DFT results

formula & symmetry & system & theory & remark & result \\
\hline
HfZrCS & R3m, #160 & neutral point defect Sᵢ, supercell size: 28 atoms, reference: pure elements & SevenNet-l3i5 (machine-learned potential) & - & formation energy 5.12 eV \\
Ca2AgGa6Sn & C222 & Ti substituting for Ca, 1 in 6 & r2SCAN & - & density of states within about 0.4 eV of the Fermi level 0.315 states/eV per atom \\
Sc₂NO & R3̄m, #166 & point defect Zr(Sc), 1-in-26 replacement & r2SCAN & - & density of states within about 0.4 eV of the Fermi level 0.261 states/eV per atom \\
MnAg3S4 & I-42m & - & PBEsol & - & density of states within about 0.2 eV of the Fermi level 0.283 states/eV per atom; spin polarisation near the Fermi level 82.32 %; shear modulus (Hill average) 10.86 GPa; Young's modulus (Hill average) 31.01 GPa; elastic constant C11 88.04 GPa; elastic constant C12 70.20 GPa \\
Ca₂Ag₆Zn & P3̄m1, #164 & point defect Cu(Ag), 1-in-18 replacement & r2SCAN & - & substitution energy 0.32 eV \\
Fe₅GaP & P4/mmm, #123 & - & r2SCAN & - & density of states within about 0.4 eV of the Fermi level 0.566 states/eV per atom; spin polarisation near the Fermi level -17.02 %; largest spin moment on one atom 2.592 μB \\
Ba2AgCu3As4 & P-4m2 & neutral As vacancy (site 1 of 3), 30-atom cell & r2SCAN & - & density of states within about 0.4 eV of the Fermi level 0.357 states/eV per atom \\
Zr₂InSn & P4/mmm, #123 & neutral point defect V(Sn), supercell size: 32 atoms, reference: pure elements & r2SCAN+SOC & - & formation energy 2.38 eV \\
SrLaIr₂Ga₂(112̄0) surface & P3̄m1, #164 & film 8.6 angstroms in thickness & HSE06 & doubtful: it includes the strain energy of another functional's geometry & surface energy 1.00 J/m² \\
HfV6Ga6 & Immm & neutral Hf-on-V antisite (site 2 of 2), 26-atom cell, from the pure elements & r2SCAN+D3(BJ)-ATM & - & formation energy 0.93 eV \\
SrCa7 & Fm-3m & Zr substituting for Sr, 1 in 4 & r2SCAN+SOC & - & substitution energy 1.72 eV \\
NiHfAs₂(001) surface & Pnma, #62 & film 19.4 angstroms in thickness & PBEsol & - & density of states within about 0.2 eV of the Fermi level 0.543 states/eV per atom \\